- MnFePt2Ni8 [C2/m]: r²SCAN+rVV10 density of states N(E) averaged over approximately E$_F$ ± 0.4 eV 0.754 states/eV per atom, spin polarization ratio near the Fermi energy -59.11 %, maximum local spin moment 3.793 Bohr magnetons
- Ta2Nb2V2AsP5 [Cm]: rSCAN density of states N(E) averaged over approximately E$_F$ ± 0.4 eV 0.304 states/eV per atom
- LaLuCo$_2$Si$_2$ [Imma], uniaxial strain ∥ [100]: +2.4%, transverse dimensions constant: r²SCAN density of states N(E) averaged over approximately E$_F$ ± 0.4 eV 0.533 states/eV per atom, strain-induced change in total energy 7.474 meV/atom, uniaxial stress (+ tensile, − compressive) 4.934 GPa
- Cu2InAuSn2 [P-4m2]: LAK density of states N(E) averaged over approximately E$_F$ ± 0.4 eV 0.300 states/eV per atom
- PtB [C2/m]: LDA density of states N(E) averaged over approximately E$_F$ ± 0.4 eV 0.259 states/eV per atom
- ZnWSe$_4$ [C2/c], 1.5 GPa: r²SCAN+rVV10 (remark: doubtful: the average over energy may be far from the value at the Fermi level itself, and can even change the other way) density of states N(E) averaged over approximately E$_F$ ± 0.4 eV 0.268 states/eV per atom
- BaScAs [P4/nmm]: HSE density of states N(E) averaged over approximately E$_F$ ± 0.4 eV 0.572 states/eV per atom
- Y$_3$Bi$_5$O$_4$ [C2]: optB86b-vdW density of states N(E) averaged over approximately E$_F$ ± 0.4 eV 0.350 states/eV per atom